Calculated properties

Crystal	Space group	Case	Theory	Result
ordered Ba0.5Sr0.5Zr0.5Ti0.5O3	Pmmm	[010] axis strained by -2.4%, remaining dimensions unchanged	PBE	ΔE vs. the undeformed cell 7.834 meV/atom; uniaxial stress σ (positive in tension) -7.418 GPa
PPbSY	P4/mmm	-3% equibiaxial strain in (001)	MACE-MPA-0 (machine-learned potential)	ΔE vs. the undeformed cell 27.17 meV/atom; mean in-plane stress (negative in compression) -6.308 GPa
ordered GaP0.25As0.75	R3m	-1.5% uniaxial deformation along [0001]	GFN1-xTB (tight binding)	ΔE vs. the undeformed cell 1.624 meV/atom; uniaxial stress σ (positive in tension) -1.482 GPa
B2 ruthenium monosilicide	-	-2% uniaxial deformation along [110]	PET-MAD-S 1.6 (machine-learned potential)	ΔE vs. the undeformed cell 5.003 meV/atom; uniaxial stress σ (positive in tension) -6.538 GPa
copper silver sulfide (AgCuS)	P4/nmm	+1.2% equibiaxial strain in (100)	PET-MAD-S 1.6 (machine-learned potential)	ΔE vs. the undeformed cell 1.521 meV/atom; mean in-plane stress (negative in compression) 1.246 GPa
ordered Sn0.2Ge0.1Si0.7	Imm2	[001]–[100] shear strain: +1.5%	PBEsol	ΔE vs. the undeformed cell 0.887 meV/atom; shearing stress (τ) 0.831 GPa
orthorhombic calcium titanium trioxide	Pnma	+2% equibiaxial strain in (001)	SevenNet-l3i5 (machine-learned potential)	ΔE vs. the undeformed cell 8.421 meV/atom; mean in-plane stress (negative in compression) 5.779 GPa
Sn2GeSi	Pmm2	+1% uniaxial strain along [001], other dimensions held	GFN1-xTB (tight binding)	ΔE vs. the undeformed cell 0.754 meV/atom; uniaxial stress σ (positive in tension) 0.828 GPa
Al2NiRu	P4/mmm	+2% equibiaxial strain in (110)	PET-MAD-S 1.6 (machine-learned potential)	ΔE vs. the undeformed cell 11.56 meV/atom; mean in-plane stress (negative in compression) 7.057 GPa
zinc blende tantalum(IV) carbide	-	[001]–[110] shear strain: +4.5%	PET-MAD-S 1.6 (machine-learned potential)	ΔE vs. the undeformed cell 7.600 meV/atom; shearing stress (τ) 3.918 GPa
CIn2S	R3m	(0001)-plane biaxial strain: +2%, cell clamped out of plane	PET-OMat-S (machine-learned potential)	ΔE vs. the undeformed cell 8.573 meV/atom; mean in-plane stress (negative in compression) 3.036 GPa
cubic sodium metatantalate	-	[110]–[001] shear strain: +4.5%	PBE	ΔE vs. the undeformed cell 6.320 meV/atom; shearing stress (τ) 3.566 GPa